With r²SCAN, we obtain for Hf in solid solution in zirconium (Zr) in P6_3/mmc, hexagonal (remark: this method missed its lab check on differences between solutes) an equilibrium activation enthalpy of vacancy-assisted diffusion, with its most stable site as the zero of energy of 3.23 eV.
With optB86b-vdW on r²SCAN geometries, we obtain for Mo in solid solution in hafnium (Hf) in P6_3/mmc, hexagonal (remark: the same calculation in r2SCAN missed its lab check on differences between solutes) an equilibrium activation enthalpy of vacancy-assisted diffusion, with its most stable site as the zero of energy of 2.81 eV.
With r²SCAN, we obtain for Y in solid solution in rhodium (Rh) in Fm-3m, cubic (remark: this method missed its lab check on differences between solutes) an equilibrium activation enthalpy of vacancy-assisted diffusion, with its most stable site as the zero of energy of 3.14 eV.
With r²SCAN, we obtain for dissolved Cr in Au in Fm-3m (remark: this method missed its lab check on differences between solutes) an equilibrium activation enthalpy of vacancy-assisted diffusion, with its most stable site as the zero of energy of 1.23 eV.
With RPBE on r²SCAN geometries, we obtain for Ca in solid solution in niobium (Nb) in Im-3m, cubic (remark: the same calculation in r2SCAN missed its lab check on differences between solutes) an equilibrium activation enthalpy of vacancy-assisted diffusion, with its most stable site as the zero of energy of 2.55 eV.
With PBEsol on r²SCAN geometries, we obtain for Ca in solid solution in aluminum (Al) in Fm-3m, cubic (remark: the same calculation in r2SCAN missed its lab check on differences between solutes) an equilibrium activation enthalpy of vacancy-assisted diffusion, with its most stable site as the zero of energy of 1.08 eV.